DFT results

pristine TiN(100), Al atom (bonded to 2 C and Cl, and to N of the surface) of intact adsorbed AlMe2Cl, surface coverage 0.86 nm⁻²
functional: r²SCAN ΔSCF on r²SCAN+rVV10 geometries
remark: not checked against measurements
Al 2p3/2 binding energy shift relative to Al bonded to 2 C and Cl in gas-phase AlMe2Cl, with the work function of the adsorbate-free surface added: -3.66 eV
initial-state part of the Al 2p3/2 shift (relative to Al bonded to 2 C and Cl in gaseous AlMe2Cl, after adding the adsorbate-free surface's work function): -1.26 eV
final-state (screening) part of the Al 2p3/2 shift (relative to Al bonded to 2 C and Cl in gaseous AlMe2Cl, after adding the adsorbate-free surface's work function): -2.40 eV

α-cristobalite SiO2(101) with single silanols (one OH per surface Si) at 4.9 per nm², reaction O-VOCl2* + H2O → O-VOCl(OH)* + HCl (co-reactant's ligand exchange; following O-H* + VOCl3 → O-VOCl2* + HCl; the grafted V is bonded to one O of the surface), 1.63 nm² surface cell
functional: transition-state theory on r²SCAN+rVV10
remark: this method missed its lab check on barriers; the products lie above the transition state
log10 of the number of barrier crossings per second per free site from the gas at 1 Torr, 100 °C: 2.7
log10 of the number of barrier crossings per second per free site from the gas at 1 Torr, 200 °C: 2.2
log10 of the number of barrier crossings per second per free site from the gas at 1 Torr, 300 °C: 2.0
log10 of the number of barrier crossings per second per free site from the gas at 1 Torr, 400 °C: 1.8
lg(k/s⁻¹), adsorbed state → TS, at 100 °C: 4.9
lg(k/s⁻¹), adsorbed state → TS, at 200 °C: 6.3

CHCHCHC(ads) → CCHCHC(ads) + H(ads) on the Ru(0001) surface
functional: harmonic transition-state theory on rev-vdW-DF2
remark: this method missed its lab check on barriers
log10 k_fwd (s⁻¹) at 200 °C: 10.8
log10 k_fwd (s⁻¹) at 300 °C: 11.3
log10 k_fwd (s⁻¹) at 400 °C: 11.6
lg(k_rev/s⁻¹) at 300 °C, site-normalised, unit coverages: 8.3

low-density amorphous structure of InGaZnO4 at 4.75 grams per cubic centimetre, H atom (of a hydroxyl; nearest O at 0.973 and 2.42 Å; its O has Zn at 2.21 Å (which has 4 O), In at 2.26 Å (6 O), In at 2.43 Å (6 O)) at interstitial H (charge +1; as a hydroxyl; nearest metals Zn at 2.6 Å, In at 2.6 Å, In at 2.7 Å, Ga at 3.3 Å and Ga at 3.6 Å)
functional: DFT (r2SCAN)
remark: such values missed their lab check, which had only other elements; a learned potential made the glass; includes a lasting rearrangement of the glass
²H quadrupolar coupling constant (C_Q): 0.283 MHz
ηQ: 0.02

hydroxylated m-ZrO2(-111) with 4.5 bridging OH/nm², reaction O-[C5H13O2Si]* + MoO2Cl2 → O-MoO2Cl* + [C5H13O2Si]Cl* at a full inhibitor layer of trimethoxy(propyl)silane (bound by Si(nPr)(OMe)3 + H* → SiC5H13O2* + CH4O; 2.3 per nm²), less one molecule per cell,, 1.33 nm² supercell
functional: r²SCAN+rVV10
net Bader charge of the reacting O atom at the TS: -1.14 e
net Bader charge of the reacting Si atom at the TS: 3.06 e
net Bader charge of the reacting Mo atom at the TS: 2.61 e
net Bader charge of the reacting Cl atom at the TS: -0.70 e

Ir(111) (clean surface), surface Ir atom (bonded to 9 Ir, and to Sn of the adsorbate; 0.1 Å above the adsorbate-free surface's top heavy atom) beside reacted Sn(NMe2)4 (split into C6H18N3Sn (on Ir) and C2H6N (on Ir)), surface coverage 0.98 nm⁻²
functional: RPBE ΔSCF on r²SCAN+rVV10 geometries
remark: its lab check passed, but had no case like this; other products may be lower
Ir 4f7/2 core-level binding energy (CLBE, Fermi-level reference, aligned to one measured peak): 60.52 eV
Ir 4f7/2 core-level shift with respect to the substrate line: -0.29 eV

wurtzite gallium mononitride, Ga monovacancy (V_Ga), charge -1, spin 1, about Cs symmetry, nucleus: Ga with 4 N at 1.92 to 1.95 Å, 1.93 Å from the atom with the most spin, mean of 2 alike
functional: r²SCAN on HSE06 geometries
remark: the sign means little, as η is near 1
e²qQ/h for ⁶⁹Ga: -9.90 MHz

gas-phase ligand exchange WH2Cp2 + Al(CH3)2Cl → WHCp2Cl + AlH(CH3)2
functional: PW6B95-D3(BJ)//ωB97X-D3(BJ)
remark: not checked against measurements; the saddle lies below the separated products
enthalpy of the singlet transition state relative to the separated reactants at 298 K: 88.6 kJ mol⁻¹

amorphous CaMgSi2O6, reaction Si-O + H2O → Si-OH + H-O of one molecule with one Si-O bond, at one 1.61 Å bond picked for a low transition state, with the attacked Si bonded to 4 O, and the leaving O to 1 Si and 3 Ca at angles of 94°, 105° and 136° to the bond
functional: r²SCAN on r²SCAN+rVV10 geometries
remark: the same calculation in r2SCAN+rVV10 missed its lab check on reaction energies; a learned potential made the glass; other bonds change too; the search is unsure in glasses with a metal; the attacked bond doesn't fully break
energy of the product minus that of the free molecule plus the empty glass: 0.09 eV

gas-phase reaction SnMe3(nBu) → SnHMe3 + C4H8, C4H8: 1-butene
functional: ωB97M(2)//PBE0-D3(BJ)
remark: not checked against measurements
one-step activation enthalpy at 298 K: 318.1 kJ mol⁻¹

Si3H8* → SiH3SiH2* + SiH3* on Ni/Si-terminated NiSi(111)
functional: harmonic transition-state theory on RPBE//rev-vdW-DF2
lg(k_rev/s⁻¹) at 300 °C, site-normalised, unit coverages: -8.1
common logarithm of the reaction probability per molecule striking the surface from the gas at 300 °C: -15.4

nickel disilicide (NiSi2), open step edge parallel to [11-2] between (111) terraces, fluorite structure, unreconstructed, terrace ending in a whole Si-Ni-Si layer, one layer high, from the vicinal (132) surface with terraces 7.6 Å wide, third lowest-energy edge termination in PBEsol at midway chemical potentials, whose least coordinated atom is Ni with 4 neighbours, with 1 fewer Si atom per period than the crystal and its terraces would have, mean over the Si atoms with 6 neighbours within 2.80 Å
functional: DFT-PBEsol
displacement Δz from the ideal bulk site along the outward normal of the vicinal surface: -0.12 Å
average bond length change relative to bulk: -1.6 %

reaction Mo((CH3)3CN)* → Mo* + (CH3)3CN* on Mo/N-terminated β-Mo2N(001)
functional: harmonic transition-state theory on rev-vdW-DF2
remark: this method missed its lab check on barriers; the barrier may be too low, as DFT didn't follow the whole path
lg(k_rev/s⁻¹) at 300 °C, site-normalised, unit coverages: 6.6

bixbyite diindium trioxide, Sc atom occupying an In lattice site (Sc_In), charge +1, spin 1/2, on the In site with 6 O at a mean 2.19 Å, about C1 symmetry, nucleus: In with 6 O at 2.12 to 2.21 Å, 2.21 Å from the atom with the most spin
functional: PBEsol on HSE06 geometries
remark: the isotropic part lacks core polarization
A_iso(¹¹⁵In): -88.7 MHz
¹¹⁵In anisotropic HF coupling A_aniso (A∥ = A_iso + 2A_aniso): -1.80 MHz

reaction IrCp(CO)2* + H* → Ir(CO)2* + CpH* on Si-terminated IrSi(011) (axes b < a < c)
functional: RPBE//rev-vdW-DF2
remark: this method puts whole depositions too far uphill
ΔrE for separately adsorbed species: -1.61 eV

SiHBr3 adsorbed on Si-terminated TaSi2(10-12)
functional: r²SCAN+rVV10//rev-vdW-DF2
remark: the same calculation in rev-vdW-DF2 missed its lab check
surface binding energy of the adsorbate, Eb (negative if bound): -0.51 eV
formation energy w.r.t. HBr(g) + SiH4(g) + H2(g): -2.91 eV

monoclinic HfO2 (P21/c), Si on Hf's site next to a vacancy of O, in its lowest form at each charge
functional: hybrid DFT (HSE06)
remark: the supercell may bias an open shell's anisotropy; not checked against measurements
change in charged-state formation energy at EF = VBM, q = -1, hydrostatic ΔV/V = -1.5%: 69 meV
change in charged-state formation energy at EF = VBM, q = -1, hydrostatic ΔV/V = +1.5%: -55 meV
strain-induced shift in formation energy under -2% in-plane biaxial strain on (001), q = -1, EF = E_VBM: 39 meV
strain-induced shift in formation energy under +2% in-plane biaxial strain on (001), q = -1, EF = E_VBM: -161 meV
ΔEf (q = -1, EF = E_VBM) at -1% strain under uniaxial stress along [100]: 85 meV
ΔEf (q = -1, EF = E_VBM) at +1% strain under uniaxial stress along [100]: -89 meV

F/Si(100)-(2×1) (1 ML, one F per dimer atom), Cl atom (bonded to Si of the surface) of reacted HfCl4 (split into Cl3FHf (with F from the slab, on F) and Cl (on Si)), surface coverage 0.85 nm⁻²
functional: PBEsol ΔSCF on r²SCAN+rVV10 geometries
remark: its lab check passed, but had no case like this; other products may be lower
chlorine 2p3/2 ionisation energy referred to the adsorbate-free surface's vacuum level after calibration against a single measured line: 204.98 eV

tetragonal ZrO2 (P42/nmc) whose O sites are 1.56% vacant, uncompensated, in-plane lattice fixed to that of the (111)-oriented polar phase under +2% biaxial strain, own lowest-energy orientation, Zr32O63 supercell
functional: DFT-PBEsol
remark: not checked against measurements
average high-frequency dielectric constant ε∞: 5.76

amorphous In-Ga-Zn-O (In:Ga:Zn = 4:2:3), O atom (bonded to 2 In and 1 Zn at 1.93 to 2.07 Å), quenched sample no. 5, free of defects
functional: HSE06 on r²SCAN geometries
remark: such values missed their lab check; a learned potential made the glass; the sign means little, as η is near 1
C_Q(¹⁷O): 3.74 MHz

amorphous Si3N4 surface with 4.3 NH2 nm⁻² and 4.3 NH nm⁻², reaction N-H* + MoOF4 → N-MoOF3* + HF, 1.16 nm² slab cell, gas phase at 10 Pa
functional: transition-state theory on rev-vdW-DF2//r²SCAN+rVV10
remark: this method missed its lab check on sticking probabilities; an electron probably moves on adsorption; its edge-sharing tetrahedra may be unusually reactive; one patch of a glass that a learned potential made; the slab has a lower form; with estimated vibrations
lg(r_net / s⁻¹) per site, competing pathways excluded, T = 150 °C: 4.2
lg(r_net / s⁻¹) per site, competing pathways excluded, T = 250 °C: 4.2
lg(r_net / s⁻¹) per site, competing pathways excluded, T = 350 °C: 4.1
lg(r_net / s⁻¹) per site, competing pathways excluded, T = 450 °C: 4.0

Pt5Al3 (Pbam)
functional: rev-vdW-DF2
V/N: 14.7 Å³/atom

HfRhSn (P-62m), r2SCAN-optimized geometry
functional: LAK + Boltzmann transport with a constant mean free path
remark: the same calculation in r2SCAN missed its lab check; so anisotropic that a polycrystal's value can lie far from the mean; numerically unsure, as it hardly conducts in one direction
initial slope dρ_H/dB of the ordinary Hall resistivity for B ∥ a at 295 K (negative if electron-like): 3.12 ×10⁻¹⁰ m³/C
weak-field ordinary Hall constant at 295 K for a c-axis field (positive if hole-like): -166 ×10⁻¹⁰ m³/C
direction-averaged ordinary low-field Hall coefficient RH at 295 K (negative for electrons): -53.4 ×10⁻¹⁰ m³/C

amorphous ternary oxide containing indium and gallium in a mole ratio of 3 to 1, O atom (bonded to 4 In; 2.52 Å from the defect) at an O vacancy holding one H (charge -1; as H on metal; the missing O was bonded to 4 In; nearest metals Ga at 1.6 Å, In at 2.2 Å, In at 2.3 Å, In at 2.6 Å and In at 3.7 Å)
functional: DFT (r2SCAN)
remark: such values missed their lab check; a learned potential made the glass; it may ionize in a larger cell; metals trap two of the electrons, and in HSE06 such forms are almost never as stable as charge +1
C_Q(¹⁷O): 3.00 MHz
ηQ: 0.59

B2 CuBe, r2SCAN-optimized geometry
functional: HSE06 + Boltzmann transport with a constant mean free path
remark: the same calculation in r2SCAN missed its lab check
effective carrier density derived from the magnitude of the averaged Hall coefficient at 295 K: 13.8 ×10²² cm⁻³
Hall mobility per nm of mean free path at 295 K: 0.713 cm²/Vs

gaseous SiCl3(OPh), name: trichloro(phenoxy)silane
functional: ωB97X-D3(BJ)
shortest central atom–ligand distance d(Si–Cl): 2.014 Å
largest Si–Cl separation between centre and ligand: 2.024 Å
Si–O distance: 1.619 Å
smallest Cl–Si–Cl bond angle: 108 °
largest ∠Cl–Si–Cl: 110 °
minimum Cl-Si-O angle: 107 °

isolated neutral Ru–I diatomic system, screened-to-unscreened ratio of the internuclear potential, for the lowest state found
functional: scalar-relativistic r²SCAN
remark: not checked against measurements
Coulomb screening function at an internuclear distance of 1.4 Å: 0.00199
Coulomb screening function at an internuclear distance of 1.5 Å: 0.00135
Coulomb screening function at an internuclear distance of 1.6 Å: 0.000885
Coulomb screening function at an internuclear distance of 1.8 Å: 0.000302
Coulomb screening function at an internuclear distance of 2 Å: 3.96e-06
Coulomb screening function at an internuclear distance of 2.2 Å: -0.000141

nickel monoaluminide (NiAl) (Pm-3m), unsupported (100) film with a thickness of 0.72 nm, made, 5 atomic planes, Al termination on each side, ordered H adsorption on the top surface at 6.1 atoms nm⁻², [011] transport at 300 K
functional: RPBE on rescaled r²SCAN geometries
remark: not checked against measurements
ballistic conductance normalised to width: 8.06 G₀/nm
area-specific ballistic conductance G_bal/A: 0.857 ×10¹⁵ S/m²
bulk-normalized ballistic conductance per area: 0.859
σ/σ_bulk in the constant relaxation time approximation with τ = τ_bulk: 0.870

gallium monoarsenide (GaAs) (F-43m), intrinsic SF on (111), 3% out-of-plane tensile strain, with work against the resulting constant stress counted in the energy
functional: HSE06 on r²SCAN geometries
electron potential energy discontinuity at the fault, positive if higher on the cation-face side: 0.004 eV

amorphous ternary oxide containing indium and zinc in a mole ratio of 1 to 5, O atom (bonded to 1 In and 3 Zn; 2.55 Å from the defect) at interstitial H (charge -1; as H on metal; nearest metals Zn at 1.6 Å, Zn at 1.7 Å, Zn at 2.7 Å, Zn at 2.7 Å and Zn at 2.8 Å)
functional: DFT (r2SCAN)
remark: not checked against measurements; a learned potential made the glass; usually not the lowest form at this charge; without the cell's charged background, about 0.2 eV higher per unit of positive charge; with the core hole its sign may differ
ΔEB(O 1s, initial state) with respect to the pristine-film O average: -0.02 eV
change in the atom's initial-state O 1s binding energy on introducing the defect: -0.26 eV

Co adatom on Si-terminated fluorite CoSi2(111), most stable termination, unreconstructed
functional: RPBE
remark: not checked against measurements; a lower form of the defect may exist; this ideal face wouldn't be stable in equilibrium
effective formation energy for the stoichiometric composition of the bulk at 300 °C, relative to that bulk: 0.74 eV

the gas-phase dissociation W(PF3)3⁺ → W(PF3)2 + PF3⁺
functional: ωB97M-V//ωB97X-D3(BJ)
remark: not checked against measurements
dissociation energy D_0: 6.16 eV